Calculated properties

TPSSh run on Ga4In3P5As2 (Cm) finished: calculated widest gap in the density of states around EF = 0.997 eV, calculated E_LUMO − E_HOMO = 0.997 eV
PBEsol+DMFT run on LuFeNO (P4/mmm), (110) surface, 4.6 Å film finished: maximum PM-phase persistent d-shell moment = 3.793 μ_B, largest unscreened (instantaneous) d-shell local moment = 3.826 μ_B